Calculated properties

amorphous Ta2O5 with 4.7 OH per 100 Å² of surface, reaction C5H13O3Si* + H* → C5H14O3Si at a full inhibitor layer of trimethoxy(propyl)silane (bound by Si(nPr)(OMe)3 + H* → SiC5H13O2* + CH4O; 1.6 per nm²), 1.27 nm² cell | r2SCAN+rVV10 (remark: this method missed its lab check on layers' densities and losses; a higher saddle may lie on the way; one patch of a glass that a learned potential made; other bonds change too; the slab has a lower form) | activation energy (E_act) 1.41 eV
O(2×2)/Ru(0001) surface with hcp-site O at 1/4 ML coverage, Cl atom (bonded to Mo, and to Ru of the surface; one of 2 alike) of intact adsorbed MoCl5, coverage 0.99 per nm² | r2SCAN ΔSCF on r2SCAN+rVV10 geometries (remark: its lab check passed, but had no case like this; at best metastable, as a reacted form is lower) | BE(Cl 2p3/2) relative to the Fermi edge with single-line experimental calibration 198.06 eV
single gas-phase pair of neutral F and Ba atoms, lowest electronic state found, relative to the separate atoms | scalar-relativistic r2SCAN (remark: not checked against measurements) | interatomic potential at 1.1 Å 42.16 eV | interatomic potential at 1.2 Å 23.95 eV | interatomic potential at 1.3 Å 12.85 eV | interatomic potential at 1.4 Å 5.881 eV | interatomic potential at 1.5 Å 1.352 eV | interatomic potential at 1.6 Å -1.658 eV
bare Co(0001) surface, surface Co atom (bonded to 9 Co, and to O of the adsorbate; 0.1 Å above the adsorbate-free surface's top heavy atom; one of 2 alike) beside intact adsorbed acetylacetone (enol), coverage 1.19 per nm² | RPBE ΔSCF on r2SCAN+rVV10 geometries (remark: its lab check passed, but had no case like this; about the mean of a spin-split line) | Co 2p3/2 core-level shift with respect to the substrate line -0.20 eV
dissociative ionization of gaseous Nb(SH) to Nb + SH⁺ + 2 e⁻ by electron impact | PBE0-D3(BJ)//ωB97X-D3(BJ) (remark: not checked against measurements) | thermochemical threshold at 0 K 13.90 eV
O-site N in amorphous In-Zn mixed oxide ([In]:[Zn] = 1:2), at an O site originally bonded to Zn at 1.95 Å, Zn at 2.03 Å, In at 2.12 Å, In at 2.51 Å | HSE06 (relaxed in HSE06) (remark: a learned potential made the glass; not checked against measurements, and a related check on crystals missed; one site in one model; includes a lasting rearrangement of the glass) | U_eff 0.14 eV
the reaction MoF6(g) + SiH2I2(g) → Mo(s) + SiF4(g) + 2 HF(g) + 2 I(g) | ωB97M-V with measured sublimation enthalpies (remark: this method missed its lab check) | reaction enthalpy at 298 K -2.63 eV
Ni6 cluster adsorbed on monolayer MoSe2, lowest form found, unreacted with the surface | r2SCAN+rVV10 (remark: this method missed its lab check; rests on an intact structure that is metastable against reacting with the surface) | energy cost of splitting off one atom as an isolated adatom 0.83 eV | energy to split into supported clusters of 4 and 2 atoms 1.13 eV | energy to split into supported clusters of 3 and 3 atoms 1.14 eV
corundum (Al2O3), nitrogen incorporated on the oxygen sublattice neighboring nitrogen incorporated on the oxygen sublattice, charge +2, spin 1, about C1 symmetry, nucleus: Al with 5 O at 1.79 to 1.98 Å and 1 N at 2.25 Å, 2.25 Å from the atom with the most spin | HSE06 | e²qQ/h of ²⁷Al 4.40 MHz | EFG asymmetry parameter η 0.29 | Voronoi spin population of the atom 0.027 electrons | spin-up minus spin-down s occupation in the atom's PAW sphere 0.002 electrons | p-projected spin magnetization within the atom's PAW sphere 0.007 electrons | d-projected spin magnetization within the atom's PAW sphere 0.006 electrons
reaction 2 Ni(CH2CHCH2)2(g) + 3 Al(CH3)3(g) → Ni2Al3(s) + 21/2 C2H2(g) + 13 H2(g) | optB88-vdW//rev-vdW-DF2 (remark: this method missed its lab check, putting depositions too far uphill) | electronic energy change of the reaction, ΔE 23.28 eV | Gibbs reaction energy at 200 °C, all gases at 1 bar each 9.38 eV | Gibbs reaction energy at 300 °C, all gases at 1 bar each 7.09 eV | Gibbs reaction energy at 400 °C, all gases at 1 bar each 4.75 eV
surface decomposition of CH3CH(CH3)OH* to CH3CH(CH3)O* + H* on the Si termination of TiSi2(111) in the C54 phase | rev-vdW-DF2 (remark: not checked against measurements) | ΔE_rxn (species adsorbed separately) -0.85 eV
second transition state in the aqueous cleavage of the Ge-H bond of Ge(SiH3)2F-H (a cluster model of SiGe) by OH⁻, 3 further explicit waters, etchant at 1 mol/L, associative path; at this point: Ge-H breaks and 2 H transfers | B3LYP-D4/C-PCM | Ge–H distance to the leaving group 2.172 Å | magnitude of the imaginary frequency ν‡ 774 1/cm
cubic Y2O3, nitrogen incorporated on the oxygen sublattice, charge +2, spin 1/2, about C1 symmetry, nucleus: Y with 5 O at 2.17 to 2.28 Å and 1 N at 2.55 Å, 2.55 Å from the atom with the most spin, mean of 2 alike | DD-PBE0 on HSE06 geometries (remark: the isotropic part lacks core polarization) | ⁸⁹Y isotropic hyperfine coupling constant -14.0 MHz | Y-89 axial HFCC b (A∥ = a_iso + 2b) -2.91 MHz
reaction GeClBr3⁺(g) → GeBr3(g) + Cl⁺(g) | ωB97M-V//ωB97X-D3(BJ) (remark: not checked against measurements) | dissociation energy D_0 6.24 eV
W(110)/amorphous Al2O3/W(110) with an excess of 6.2 O atoms nm⁻², added Cl atom (bonded to 2 W at 2.38 to 2.41 Å and 1 Al at 2.55 Å; 1.8 Å into the amorphous Al2O3 from the electrode's outer plane) at Cl on O's site (1.8 Å into the amorphous Al2O3 from the electrode's outer plane) in a stack | r²SCAN (remark: one small model of the interface; the stack has a lower, rebuilt form; includes a wider rearrangement of the stack; atoms move off their sites) | chlorine net charge from Bader partitioning of the ground-state density -0.72 e | number of electrons gained by the core-ionized atom in bands within ~1 eV of EF -0.01
single gas-phase pair of neutral Al and Fe atoms, lowest electronic state found, head-on collision, by centre-of-mass energy | scalar-relativistic r2SCAN (remark: not checked against measurements) | distance of closest approach at 1 eV 1.721 Å | distance of closest approach at 3 eV 1.593 Å | distance of closest approach at 10 eV 1.368 Å | distance of closest approach at 30 eV 1.132 Å | distance of closest approach at 100 eV 0.883 Å | distance of closest approach at 300 eV 0.658 Å
O-site N in amorphous In-Ga mixed oxide ([In]:[Ga] = 1:5), at an O site originally bonded to Ga at 1.87 Å, Ga at 1.89 Å, In at 2.13 Å | DD-PBE0 (remark: a learned potential made the glass; not checked against measurements, and a related check on crystals missed; a single hole may be bound too weakly; one site in one model) | U_eff -0.24 eV
orthorhombic Ta2NiSe5, r2SCAN structure, axes a < b < c | r2SCAN + Boltzmann transport with a constant mean free path (remark: not checked against measurements; without dispersion, so weakly bound layers or chains may lie too far apart) | transverse ordinary magnetoresistance Δρ/ρ0 (three-axis mean, B × mean free path = 100 T·nm) 6.1 % | transverse ordinary magnetoresistance Δρ/ρ0 (three-axis mean, B × mean free path = 1000 T·nm) 84 % | ordinary (orbital) longitudinal magnetoresistance averaged over three axes at a field–mean-free-path product of 100 T nm 3.5 % | ordinary (orbital) longitudinal magnetoresistance averaged over three axes at a field–mean-free-path product of 1000 T nm 23 %
a-InGaZnO4, O atom (bonded to 2 Ga and 1 Zn; 3.61 Å from the defect) at interstitial H (charge -1; as a hydroxyl; nearest metals Ga at 2.2 Å, Ga at 2.5 Å, Ga at 2.7 Å, Zn at 2.8 Å and In at 3.0 Å) | r²SCAN (remark: not checked against measurements; a learned potential made the glass; metals trap two of the electrons, and in HSE06 such forms are almost never as stable as charge +1; includes a lasting rearrangement of the glass; without the cell's charged background, about 0.2 eV higher per unit of positive charge; with the core hole its sign may differ) | initial-state ΔBE(O 1s) vs. the O mean in the defect-free film -0.97 eV | O 1s binding energy shift in the initial-state approximation, relative to the same atom without the defect -0.38 eV
the gas-phase dissociative ionization e⁻ + Mo(cod)(CO)2 → Mo(CO)2⁺ + cod + 2 e⁻, cod: 1,5-cyclooctadiene | B2GP-PLYP-D3(BJ)//ωB97X-D3(BJ) (remark: not checked against measurements) | thermochemical threshold at 0 K 10.43 eV
gas-to-solid reaction forming one NiSi2(s) from Ni(CO)4(g) and 2 SiH3N(CH3)2(g), with 2 HN(CH3)2(g), 4 CO(g) and 2 H2(g) as by-products | ωB97M(2) with measured sublimation enthalpies and rev-vdW-DF2's formation energy of the solid (remark: the same calculation in ωB97M-V missed its lab check) | reaction enthalpy at 298 K 3.27 eV
interfacial Sn in the Cu(111)/Si3N4(0001) coincidence interface (beta polymorph of Si3N4), most stable site, one solute atom per 0.50 nm², matched at 9:1 surface cells, rotated by 0°, Si3N4 strained by -0.3% and -0.3% | r²SCAN (remark: an idealized interface, with no sites tried inside the Si3N4) | nearest Cu neighbour distance from the Sn solute 2.55 Å | nearest N neighbour distance from the Sn solute 3.39 Å | Q_Bader(Sn solute) 0.38 e | V_Voronoi of the Sn solute 14.7 Å^3
indium zinc oxide (amorphous, 2 In per 1 Zn), In atom (with a share of the trapped electrons; neighbours O at 2.14, 2.16, 2.20 and 2.42 Å; nearest metal In at 2.80 Å; 2.84 Å from the defect) at interstitial H (charge -1; as a hydroxyl; nearest metals In at 2.5 Å, In at 2.8 Å, In at 2.8 Å, In at 3.1 Å and In at 3.4 Å) | HSE06 ΔSCF on r2SCAN geometries (remark: not checked against measurements; a learned potential made the glass; metals trap two of the electrons, and in HSE06 such forms are almost never as stable as charge +1; includes a lasting rearrangement of the glass; without the cell's charged background, about 0.2 eV higher per unit of positive charge) | In 3d chemical shift in binding energy, referenced to the average of all In sites in the defect-free film -0.43 eV
amorphous In-Ga-Zn oxide (In:Ga:Zn = 10:1:1), O atom (bonded to 3 In and 1 Zn; 3.52 Å from the defect) at an O vacancy (charge +2; the missing O was bonded to 4 In; nearest metals In at 2.3 Å, In at 2.4 Å, In at 2.4 Å, In at 2.8 Å and In at 3.4 Å) | LAK on r2SCAN geometries (remark: such values missed their lab check; a learned potential made the glass) | ¹⁷O quadrupole coupling C_Q (eQV_zz/h) 2.60 MHz
C (space group Fd-3m, no. 227), substitutional tungsten atom, neutral, 2 unpaired electrons, 1e20 defects/cm³ | HSE06 (partly with r2SCAN force constants) + T-matrix and Boltzmann transport (remark: the same calculation in r2SCAN missed its lab check; leaves out scattering by the defect's spin or reorientation; from a small supercell, whose images affect the defect strongly) | lattice thermal conductivity at room temperature with defect scattering from the mass difference only 524 W/m-K | κL (300 K, defect IFC perturbation only) 766 W/m-K
Ta at the Σ5 [001] symmetric tilt grain boundary with (210) boundary plane in fcc Ir, 1.21 solute atoms per nm² | PBEsol (remark: the same calculation in r2SCAN missed its lab check) | E_seg at the most stable site (reference: most stable site in bulk Ir, negative = bound) -0.18 eV
GaAs (space group F-43m, no. 216), Zn on Ga's site at the coherent twin boundary on (111), a rotation twin, charge -1 | PBEsol on rescaled r2SCAN geometries (VASP) (remark: not checked against measurements; uncertain by about 0.005 eV from the potential step across the fault) | dopant segregation energy at the site closest to the fault plane, taken from the side of the polar fault with the lower dopant energy, negative values meaning segregation is favored 0.008 eV | dopant segregation energy at the most favorable site near the fault, taken from the side of the polar fault with the lower dopant energy, negative values meaning segregation is favored 0.000 eV
clean dimer-reconstructed Si(001)-2×1, four dimers per supercell, reaction SiH3CH3(g) → SiH2CH3* + H* (dissociative adsorption) at the two atoms of one dimer (bare Si and bare Si), 1.18 nm² cell | r2SCAN+rVV10 | TS distance between the two Si atoms that become bonded 2.81 Å | TS distance between the H and Si atoms that become bonded 1.60 Å | R(Si-H) in the transition-state geometry, bond broken 1.74 Å | lower bound on the imaginary vibrational wavenumber of the transition state 144 1/cm
gas-phase reaction CH3CH2SH + SiCl(OSiH3)3 → HCl + Si(OSiH3)3(SCH2CH3), second reactant: a molecular model of a chloride; surface modeled: silica | transition-state theory with Eckart tunneling on r2SCAN-D4//ωB97X-D3(BJ) (remark: not checked against measurements) | log10(k∞/cm³ molecule⁻¹ s⁻¹) at 100 °C -31.3 | log10(k∞/cm³ molecule⁻¹ s⁻¹) at 200 °C -28.3 | log10(k∞/cm³ molecule⁻¹ s⁻¹) at 300 °C -26.3 | log10(k∞/cm³ molecule⁻¹ s⁻¹) at 400 °C -24.8
an interstitial N2 molecule in amorphous In-Ga oxide (In:Ga = 1:2), at a site beside a void where it rests at charge 0 as an N2 molecule, with N bonded to In at 2.62 Å, and N bonded to no metal, Fermi level at the conduction band minimum, against N2 gas | HISS (remark: a learned potential made the glass; not checked against measurements; without dispersion; one site in one model) | formation energy in charge state 0 1.99 eV
dissociative ionization of gaseous SiClBrI into SiClBr + I⁺ + 2 e⁻ by electron impact | B2GP-PLYP-D3(BJ)//ωB97X-D3(BJ) (remark: not checked against measurements) | thermochemical threshold at 0 K 11.75 eV
pristine Pt(111), bis(cyclopentadienyl)dihydridomolybdenum adsorbed, 1.07 nm² cell, gas at 10 Pa | transition-state theory on r2SCAN+rVV10 (remark: its electronic state is in doubt; the adsorbed molecule has a nearly broken bond) | log10 θeq of the intact molecule at 250 °C, neglecting reactions 0.0